{"formula": "Si-N bond breaking by HF(aq) plus H3O⁺(aq) in SiCN modeled as a SiF3-N(CH3)2 cluster", "case": "3 further explicit waters, etchant at 1 mol/L, its parts already together, associative path", "xc": "r2SCAN-D4/SMD//B3LYP-D4", "remark": "this method missed its lab check", "ΔG of the reactant complex vs. separated reactants (25 °C) [kJ/mol]": 24.3, "relative Gibbs free energy of TS1 (Si-F bond forming and 2 H transfers, 25 °C, separated reactants set to zero) [kJ/mol]": 33.7, "Gibbs free energy at 25 °C of adduct intermediate Int1 referenced to the infinitely separated reactants [kJ/mol]": -68.1, "ΔG‡(TS2) with respect to the separated reactants for Si–O bond formation at 25 °C [kJ/mol]": -49.4, "Gibbs free energy change from the separated reactants to the second intermediate, an adduct, at 25 °C [kJ/mol]": -72.1, "ΔG(isolated reactants → TS3) at 25 °C with Si-N bond breaking and H transfer in TS3 [kJ/mol]": -1.2}
{"formula": "perovskite cell of 8 SrTiO3 units with co-substitution of 6 Sr by Ca and 6 Ti by Zr", "case": "one quasi-random cell, stress-free, space group P1, pseudocubic axes a ≤ b ≤ c", "xc": "DFT (LDA)", "remark": "the same calculation in r2SCAN+rVV10 missed its lab check; the perovskite cell's tilts and polarity may come from its cation order; the cell is polar, so this may be a frozen ferroelectric's response; omits the quantum motion that keeps real SrTiO3 non-polar", "wavenumber of the soft transverse optical phonon polarised along a [1/cm]": 60, "b-axis soft-mode frequency [1/cm]": 60, "soft phonon frequency for polarization along c [1/cm]": 292, "ratio of the soft-mode dielectric strength to the ionic permittivity along a": 0.44, "relative contribution of the soft mode to the lattice dielectric constant along b": 0.10, "fraction of the c-axis ionic permittivity due to the soft mode": 0.06}
{"formula": "NbSi2", "sg": "P6222", "case": "vacancy-mediated Ta diffusion, on Nb's site, paired with a vacancy of Nb", "xc": "DFT-r2SCAN", "remark": "this method missed its lab check; an upper bound", "activation energy for diffusion with a frozen-in vacancy concentration [eV]": 5.04}
{"formula": "hydroxyl-covered (0001) face of alpha-Al2O3 with 15.3 bridged OH groups/nm²", "case": "band of the O-H stretch of hydrogen-bonded OH bonded to two Al (one mode per cell) at the reacting site before the step Ru(dmbd)(CO)3 → Ru(dmbd)(CO)2* + CO (dmbd = 2,3-dimethylbutadiene), 1.4 nm² cell", "xc": "DFT-PBEsol", "remark": "not checked against measurements", "IIR per cell (E ⊥ surface) [km/mol]": 0.2}
{"formula": "one S atom on free-standing monolayer 1H-MoS2 with O in place of one S of the upper face", "xc": "HSE06-D3(BJ) on r2SCAN+rVV10 geometries", "remark": "r2SCAN+rVV10 missed the one such barrier measured; bonds of the sheet break open; the guest pulls one of the sheet's atoms from its place; changing places with one of the sheet's atoms may be far easier; partly strain, at r2SCAN+rVV10's lattice constant", "TS energy for crossing the sheet (free-atom reference) [eV]": 3.21, "energy at the transition state for passing through, with respect to adsorption on the pristine sheet [eV]": 5.29}
{"formula": "a-GeS2", "case": "one HCl molecule, at one cell's lowest site, centred 3.56 Å from the nearest atom of the undisturbed glass, closest contact H to S 2.37 Å", "xc": "r2SCAN on r2SCAN+rVV10 geometries", "remark": "not checked against measurements; a learned potential made the glass; for the intact gas, which may also react with the glass", "E_sol (vs. free gas, < 0 if bound) [eV]": -0.23}
{"formula": "polar orthorhombic Hf0.75Zr0.25O2 (space group 29) with a cation-site Ge fraction of 3.12%", "case": "stress-free, one quasi-random Hf23Zr8GeO64 cell", "xc": "r2SCAN+rVV10", "remark": "not checked against measurements", "tr(ε∞)/3": 4.80}
{"formula": "amorphous In-Zn oxide (In:Zn = 1:3)", "case": "O atom (bonded to 4 Zn; 3.07 Å from the defect) at an O vacancy holding two H (charge 0; as two H on metals; the missing O was bonded to 4 Zn; nearest metals Zn at 1.7 Å, Zn at 2.0 Å, Zn at 2.5 Å, Zn at 3.1 Å and Zn at 3.4 Å)", "xc": "DFT-r2SCAN", "remark": "not checked against measurements; a learned potential made the glass; includes a lasting rearrangement of the glass; with the core hole its sign may differ", "initial-state O 1s core-level binding energy shift relative to the O average in the defect-free film [eV]": 0.64, "O 1s BE shift (initial state only, same atom, defective minus pristine) [eV]": 0.46}
{"formula": "amorphous SiOₓ with x = 1.5 (modelled as Si44O66)", "case": "reaction Si-Si + HCl → Si-Cl + H-Si of one molecule with one Si-Si bond, at one 2.38 Å bond picked for a low transition state, with the attacked Si bonded to 3 O and 1 Si, and the leaving Si to 2 O and 2 Si at angles of 108°, 108° and 115° to the bond", "xc": "rev-vdW-DF2 on r2SCAN+rVV10 geometries", "remark": "the same calculation in r2SCAN+rVV10 missed its lab check on reaction energies; the glass is a bond-switching model", "E(product) − E(empty glass) − E(free molecule) [eV]": -0.59}
{"formula": "gas-phase protolysis Co(acac)2 + HI → Co(acac)I + Hacac", "case": "Hacac: acetylacetone (enol), acac: acetylacetonate", "xc": "PBE0-D3(BJ)//ωB97X-D3(BJ)", "remark": "the same calculation in ωB97M-V missed its lab check on transition metals' reaction enthalpies", "enthalpy of reaction at 298 K [kJ/mol]": 10.9}
{"formula": "CuInP2Se6 (monolayer, CuInP2S6-type)", "case": "at +1% biaxial strain, in a form with no polar shift, on the polar form's lattice", "xc": "DFT-PBEsol", "remark": "not checked against measurements", "total-energy difference E_tot − E_tot(polar) [meV per 10-atom cell]": 82.76}
{"formula": "Si vacancy near the interface of SiO2 on the (1-100) face of 4H-SiC", "case": "1.1 Å into the 4H-SiC from interface 2, at a site bonded to 3 C + 1 O", "xc": "DFT-r2SCAN", "remark": "one site in one model; shallow levels aren't counted; the defect moves or rebonds away from this site; includes a wider rearrangement of the stack; its rebonding leaves an atom further out short of a bond; a broken-symmetry spin state", "equilibrium defect charge at EF − EV = 0, referenced to the 4H-SiC valence band [e]": 2, "stable charge q for a Fermi energy at the 4H-SiC conduction-band edge [e]": -3}